Computed values

rev-vdW-DF2 gives WO<sub>2</sub>Cl on Si-terminated tetragonal WSi<sub>2</sub>(112) with 12.9 preadsorbed O atoms per nm² (supercell area of 1.24 nm²) (remark: this method missed its lab check on clean surfaces; the surface itself rearranges; the layer rearranges into a higher form than its reference, and a lower one may exist; may include a further rebuilding of the surface) an adsorption energy, with more negative values meaning stronger binding of -3.29 eV and a change in adsorbate binding energy from the clean surface (positive = weakened, negative = strengthened) of 1.51 eV.
harmonic transition-state theory on r2SCAN+rVV10//rev-vdW-DF2 predicts that the reaction IrH(PF3)4* → Ir(PF3)4* + H* on Ir(111) precovered with 5.6 CO per nm² (1.61 nm² cell) (remark: the same calculation in rev-vdW-DF2 missed its lab check on clean surfaces' barriers; the barrier may be too high, as the path starts above the reactants' lowest state; may be too fast, as any rise to the separated fragments isn't counted) has a base-10 logarithm of the reaction probability per incident gas molecule at 300 °C, if not blocked by the layer of -5.9.
RPBE on rescaled r2SCAN geometries gives an excess chlorine atom in a-Al<sub>60</sub>Ti<sub>40</sub> (gas-phase Cl<sub>2</sub> in equilibrium with the half-filled most stable site, ideal-gas approximation, mean over simulation cells) (remark: not checked against measurements; a site's energy may be too low, if the glass itself settled; a most stable site has a host atom moved to another place, and a lower one may have been missed; the glass itself settled at a site, which makes this unsure; a learned potential made the glass) a decadic logarithm of the 25 °C gas pressure in bars of 2.3, a decadic logarithm of the 100 °C gas pressure in bars of 3.7 and a decadic logarithm of the 400 °C gas pressure in bars of 6.0.
DFT-r2SCAN predicts that an extra N atom in amorphous Ru37Ta37N26 (in one cell, at the most stable site, with nearby atoms Ta 1.97, Ta 2.02, Ta 2.04, Ru 2.24, Ru 2.27 Å away) (remark: a learned potential made the glass) has a Bader charge on N of -1.46 e, a N partial volume (approx.) of 7.8 Å³ and a maximum host-atom displacement (Ta atom) of 0.34 Å.
PBEsol on HSE06 geometries predicts that substitutional N on the O site next to substitutional N on the O site (N<sub>O</sub>–N<sub>O</sub>) in cubic yttria (charge -1, spin 1/2, about C2 symmetry, nucleus: Y with 5 O at 2.25 to 2.35 Å and 1 N at 2.35 Å, 2.35 Å from the atom with the most spin, mean of 2 alike) (remark: this charge is never the stable one; the isotropic part lacks core polarization) has a ⁸⁹Y isotropic hyperfine coupling constant of -23.1 MHz and an anisotropic ⁸⁹Y hyperfine parameter b (A∥ = a + 2b) of -5.02 MHz.
DFT-HSE06 gives substitutional Ge on the Al site next to substitutional C on the O site (Ge<sub>Al</sub>–C<sub>O</sub>) in corundum (aluminum oxide) (charge 0, spin 1/2, about C1 symmetry, nucleus: Al with 5 O at 1.86 to 2.05 Å and 1 C at 2.03 Å, 2.03 Å from the atom with the most spin) a ²⁷Al quadrupolar coupling constant of -6.48 MHz, an asymmetry parameter η of 0.27, a spin density integrated over the atom's Voronoi cell of 0.041 electrons, a PAW-sphere s spin population of the atom of 0.008 electrons, a net p-electron spin within the atom's projector augmented-wave sphere of 0.015 electrons and a d-orbital spin population in the atom's PAW sphere of 0.008 electrons.
r2SCAN ΔSCF on r2SCAN+rVV10 geometries gives a C atom (bonded to 3 H and O) of intact adsorbed MeOH on hydroxyl-covered monoclinic HfO<sub>2</sub>(001) with a bridging OH density of 7.6 × 10¹⁴ cm⁻² (θ = 0.95 nm⁻²) (remark: not checked against measurements) a C 1s BE shift referenced to C with 3 H and one O as bonded neighbours in methanol vapour of -0.35 eV, an initial-state part of the C 1s shift (relative to C bonded to 3 H and O in gaseous MeOH) of 1.01 eV and a final-state (screening) part of the C 1s shift (relative to C bonded to 3 H and O in gaseous MeOH) of -1.36 eV.
LAK on r2SCAN geometries predicts that a Zn atom (bonded to 4 O; 3.67 Å from the defect) at an O vacancy holding one H (charge +1; as H on metal; the missing O was bonded to 1 In and 2 Zn; nearest metals Zn at 1.9 Å, In at 1.9 Å, Zn at 2.4 Å, In at 3.4 Å and In at 3.5 Å) in amorphous ternary oxide containing indium and zinc in a mole ratio of 2 to 1 (remark: such values missed their lab check; a learned potential made the glass) has a nuclear quadrupole coupling constant C_Q of ⁶⁷Zn of 17.8 MHz.
r2SCAN+rVV10 gives the reaction Mg* + 2 F* + 2 CH3COOH(g) → Mg vacancy + Mg(CH3COO)2(g) + 2 HF(g) at a top Mg atom (originally bonded to 5 F) on MgF<sub>2</sub>(110) slab (1.58 nm² supercell) (remark: this method missed its lab check on which materials etch) an overall reaction energy per removed atom of 5.27 eV.
r2SCAN+rVV10 gives the etch step (*O)3Si(CH3) + HF(g) + NH3(g) → (*O)2SiF(CH3) + *OH + NH3(g) (HF breaking the Si-O back bond, with NH3 as the proton's relay) on α-cristobalite SiO<sub>2</sub>(101) with 4.9 Si-CH<sub>3</sub> per 100 Å² (cell area 1.63 nm²) (remark: not checked against measurements) a co-adsorption energy of the two reactant molecules (negative if bound) of -1.02 eV, a ΔE (separated reactants → separated products) of -0.01 eV, a reaction energy from separated reactants to separated products at the most favorable site found of -0.51 eV and an energy change on forming the adsorbed products from the separated reactants of -0.27 eV.
harmonic transition-state theory on RPBE//rev-vdW-DF2 gives the reaction Ru(dmpd)2* → Ru(CH3C(CH2)CHC(CH2)CH2)(dmpd)* + H* on Ru(10-15) precovered with 11.8 H per nm² (1.69 nm² cell, dmpd: 2,4-dimethylpentadienyl) (remark: may be too fast, as any rise to the separated fragments isn't counted) a base-10 logarithm of the reaction probability per incident gas molecule at 300 °C, if not blocked by the layer of -22.8.
r2SCAN+rVV10 gives one adsorbed Zr atom on an Au(100) substrate (remark: the adatom is metastable, as it's lower once it enters or rearranges the surface) a nearest-neighbor Au distance at the lowest-energy site of 2.63 Å, a perpendicular height over the clean surface's highest atom, in the most favorable site of 1.24 Å, a Bader charge at the lowest-energy site of 1.71 e and a magnitude of the adatom's Hirshfeld magnetic moment (spin only) at the lowest-energy site of 0.00 Bohr magnetons.
r2SCAN+rVV10 with HSE06 band edges predicts that a Fe interstitial (Fe<sub>i</sub>) in rhombohedral antimony(III) telluride (R-3m) (remark: a lower state may be missing; a further charge may be stable; this method missed its lab check) has a lower limit of the stable charge states of 0.00 e.
r2SCAN+rVV10 predicts that a surface Sn atom (bonded to 5 O, and to F of the adsorbate; 1.4 Å below the adsorbate-free surface's top heavy atom) beside reacted MoF6 (split into F5Mo (on O and Sn) and F (on Sn)) on bare rutile SnO2(110) (coverage 0.78 per nm²) (remark: other products may be lower) has a shortest Sn–O bond of 2.07 Å, a largest bonded Sn–O distance of 2.10 Å and a distance from surface Sn to the bonded F atom of the adsorbate of 1.93 Å.
r2SCAN+rVV10 gives the etch step (*Si)SiI3 + I(g) → *Si• + SiI4(g) (I• breaking the last Si-Si back bond; once the site has reacted with 2 HI) on Si(111) with one H on each top Si atom (1.15 nm² supercell) (remark: other bonds change too; without the halogen atom's spin-orbit coupling) a ZPVE correction to ΔE<sub>rxn</sub> (separated products relative to separated reactants) of 0.00 eV.
PBE0-D3(BJ)/SMD//B3LYP-D4 with no outer waters predicts that the aqueous conversion of [VO(C3H3O4)(C3H4O4)(OH)]⁺ (distorted octahedral, singlet, ligand bound by 4 carboxyl O, protonated at carboxyl O ×3) to [VO(C3H3O4)(C3H4O4)(OH)(H2O)2]⁺ (octahedral, singlet, ligand bound by 2 carboxyl O, protonated at carboxyl O ×3) (balanced by liquid water; ligand, in any protonation state: malonate) (remark: not checked against measurements) has a standard ΔG at 25 °C of 9.2 kJ mol⁻¹.